tetragonal LaMnCuGe2 (space group #119) by DFT-PBE → ρ_calc 7.06 g/cm3, signed distance to the hull of all other phases (positive above) 29 meV/atom, cohesive energy of the solid 4.31 eV per atom, DOS at E_F 0.58 per eV per atom